Computed values

compound & symmetry & system & theory & remark & isotropic ⁶⁹Ga hyperfine coupling a [MHz] & axial ⁶⁹Ga hyperfine coupling b (A∥ = a + 2b) [MHz] \\
\hline
wurtzite GaN & #186 & Mn_Ga–Ge_Ga center, charge +1, spin 2, about C1 symmetry, nucleus: Ga with 4 N at 1.94 to 1.95 Å, 3.16 Å from the atom with the most spin & r2SCAN on HSE06 geometries & the isotropic part lacks core polarization; in a test radical the isotropic part was over 25% off the all-electron value & 18.2 & 1.09 \\